Computed values

compound, space group, system, theory, remark, result
SnAu8, "I4/mmm, no. 139", "(001) face, 8.2-Å-thick slab", r2SCAN+SOC, doubtful, N(E) within ~0.2 eV of EF 0.265 states/eV per atom
In2PAs, "Pmn2_1, no. 31", "(100) face, 10.6-Å-thick slab", DFT-PBEsol, -, electron affinity χ 4.15 eV